Computed values

compound; system; method; remark; ²H quadrupole coupling C_Q (eQV_zz/h) [MHz]; electric-field-gradient (EFG) asymmetry η
amorphous InGaZnO4 of low density (5.24 g/cm³); "H atom (neighbours Ga at 1.63 Å (which has 3 O), Zn at 1.81 Å (3 O); nearest O at 2.84 and 2.85 Å) at an O vacancy holding two H (charge +2; as one H on metal and a hydroxyl; the missing O was bonded to 1 In, 1 Ga and 1 Zn; nearest metals Ga at 1.6 Å, Zn at 2.0 Å, Zn at 3.0 Å, In at 3.0 Å and In at 3.6 Å)"; LAK on r2SCAN geometries; "such values missed their lab check, which had only other elements; a learned potential made the glass"; 0.075; 0.20